Computed values

Within r²SCAN+rVV10, a short-circuited Pt(111)/wurtzite Al$_{0.67}$Sc$_{0.33}$N(0001)/Pt(111) capacitor (8 cation planes thick, ordered alloy with zigzag chains of the rarer cation, fcc Pt strained to fit the film, abrupt single-domain model, with Al in place of the metal of the electrode's first plane at its top interface, polarized toward the top interface, at the interface that the polarization points away from) (remark: not checked against measurements; an electrode reconstructed) is found to have an areal density of contacts from the film's Al to the electrode's Pt of 21.7 per nm², a shortest length of contacts from the film's Al to the electrode's Pt of 3.01 Å and a mean length of contacts from the film's Al to the electrode's Pt of 3.04 Å.